First-principles data

r²SCAN-D4//ωB97X-D3(BJ) predicts that gaseous Ir(O2CH)2⁺ (triplet, cation of: bis(formato)iridium) (remark: the singlet is spin-contaminated, so the true gap is probably about twice this) has a ΔE(triplet → singlet) excluding zero-point energy of 0.20 eV.
r²SCAN molecular dynamics predicts that one impact of a neutral 5 eV H atom on monolayer MoS2 (normally incident, aimed 1.44 Å from one top-layer S atom and 1.89 Å from another, substrate temperature 0 K, depths relative to the highest substrate atom, negative above it) (remark: one trajectory, not a mean) has a slab kinetic energy at 12.7 fs of 0.04 eV, a slab kinetic energy at 16.8 fs of 0.07 eV, a slab kinetic energy at 21.1 fs of 0.07 eV, a slab kinetic energy at 27.1 fs of 0.06 eV, a slab kinetic energy at 31.2 fs of 0.04 eV and a slab kinetic energy at 73.4 fs of 0.04 eV.
HSE06 on r²SCAN geometries gives a Zn atom (bonded to 4 O at 1.97 to 2.00 Å) in non-crystalline In–Ga–Zn oxide with [In]:[Ga]:[Zn] = 5:1:6 (non-defective cell, melt-quench realization 3) (remark: such values missed their lab check; a learned potential made the glass) a ⁶⁷Zn quadrupole coupling constant (C_Q) of 11.2 MHz.
DFT-r2SCAN predicts that polar orthorhombic (Pca21) ZrO2 with Ce on 6.25% of the cation sites ((111) film at +3% biaxial strain, one quasi-random Zr30Ce2O64 cell, uniform polarization reversal with oxygen crossing the cation planes, through Pbcm) (remark: the same calculation in r2SCAN+rVV10 missed its lab check; real films switch at far lower fields) has a homogeneous-switching coercive field from the path's steepest slope, forward of 15.2 MV/cm and a theoretical intrinsic coercivity from the steepest slope of the polarization-reversal path, backward of 15.3 MV/cm.
ωB97M-V//ωB97X-D3(BJ) predicts that the gas-phase silylation Cu(acac)2 + Si2H6 → Cu(SiH3)(acac) + SiH3OC(CH3)(CHC(CH3)(O)) (acac: acetylacetonate) (remark: not checked against measurements) has a Δ‡H at 298 K (doublet PES, referenced to separated reactants) of 118.8 kJ mol⁻¹.
DFT-r2SCAN predicts that a Zn atom (bonded to 5 O; 2.58 Å from the defect) at an O vacancy holding two H (charge 0; as two H on metals; the missing O was bonded to 4 In; nearest metals In at 2.1 Å, In at 2.2 Å, In at 2.2 Å, In at 2.3 Å and Zn at 3.5 Å) in indium zinc oxide (amorphous, 1 In per 1 Zn) (remark: not checked against measurements; a learned potential made the glass; with the core hole its sign may differ) has an initial-state Zn 1s core-level binding energy shift relative to the Zn average in the defect-free film of -0.25 eV and a defect-induced initial-state shift in the Zn 1s binding energy of the same atom of -0.01 eV.
RPBE//rev-vdW-DF2 predicts that BH2Br on the (321) surface of molybdenum (remark: the same calculation in rev-vdW-DF2 missed its lab check on binding energies; some starts fell apart, so it may be short-lived) has an adsorption Gibbs free energy ΔG_ads(T, p) at T = 200 °C and p = 10 Pa, harmonic approximation of -0.75 eV, an adsorption Gibbs free energy ΔG_ads(T, p) at T = 300 °C and p = 10 Pa, harmonic approximation of -0.49 eV and an adsorption Gibbs free energy ΔG_ads(T, p) at T = 400 °C and p = 10 Pa, harmonic approximation of -0.23 eV.
detailed balance with unit sticking on rev-vdW-DF2 gives MoOCl4* on Si-terminated Mo3Si(110) (remark: this method missed its lab check on binding energies) a log10(kd/s⁻¹) for desorption at 200 °C of -18.2, a log10(kd/s⁻¹) for desorption at 300 °C of -11.9 and a log10(kd/s⁻¹) for desorption at 400 °C of -7.5.
ωB97M-V//ωB97X-D3(BJ) predicts that gaseous AuCl(PH3) (name: chloro(phosphine)gold) (remark: not checked against measurements) has a VIE of 9.59 eV, an adiabatic ionisation potential (AIP) of 9.49 eV and a vertical electron affinity of 0.15 eV.
B2GP-PLYP-D3(BJ)//ωB97X-D3(BJ) gives the gas-phase DEA channel SiF(NCO) + e⁻ → SiF⁻ + NCO (remark: not checked against measurements) a thermochemical threshold at 0 K of 4.23 eV.
r²SCAN+rVV10 predicts that an unsupported 8-cation-layer (011) slab cleaved from ferroelectric o-Hf0.5Zr0.5O2 (Pca21) (bulk polarization along c, layer-by-layer Hf/Zr ordering, no adsorbates, face labels follow the as-cut polarization) (remark: not checked against measurements; the film left that phase as it relaxed, and what it became depends on the search) has a surface excess energy per unit area relative to the parent crystal, averaged over both sides of 1.680 J/m², an energy measured from that of the bulk P21/c monoclinic structure of 530.1 meV per cation and a vacuum level of the positively polarized surface relative to the negatively polarized surface of 0.00 eV.
DFT-HSE06 predicts that B-substituted wurtzite AlN (16.7% cation-site substitution) (zero stress, single Al40B8N48 SQS, monodomain state) (remark: the same calculation in r2SCAN+rVV10 missed its lab check) has a piezoelectric charge coefficient (d33) of 4.2 pm/V, a piezoelectric charge coefficient (d31) of -1.7 pm/V, a piezoelectric charge coefficient (d15) of -1.3 pm/V and a thin-film piezoelectric coefficient d33,f along c, substrate-clamped of 3.17 pm/V.